crystal, symmetry, system, method, remark, base-10 logarithm of the solid solubility of nitrogen at 100 °C in atoms per matrix atom, base-10 logarithm of the solid solubility of nitrogen at 400 °C in atoms per matrix atom, base-10 logarithm of the solid solubility of nitrogen at 800 °C in atoms per matrix atom
platinum dialuminide (PtAl2), Fm-3m, "N interstitial defect, in 1 bar NH3 + 1 bar H2, provided no compound precipitates", RPBE on rescaled r2SCAN geometries, "not checked against measurements; the lowest interstitial has a host atom off its site, which may take a high barrier to reach; in the undisturbed crystal it would dissolve less, bind to vacancies much more strongly and perhaps move faster", -17.0, -8.4, -4.2